rock-salt TiN(001) barrier layer of 2 atomic planes between fcc Ir(111) leads, bottom layer first, near-coincidence cell with 16, 11 and 16 surface unit cells, strain no more than 2.4%, twist angles between neighbouring crystals' close-packed directions θ$_{1}$ = 4°, θ$_{2}$ = 4°, leads mutually twinned by RPBE (remark: the same calculation in r2SCAN missed its lab check; an idealized interface) -> W$_{adh}$ (TiN/upper Ir) 1.17 J m⁻²
stack with 4 ML of (110) BCC Ta between bottom and top (110) BCC Mo, stacking listed from the bottom, up to 3.1% strain, close-packed rows aligned by DFT (r2SCAN) (remark: this method missed its lab check; an idealized interface) -> Ta/upper Mo interface work of adhesion 5.99 J m⁻²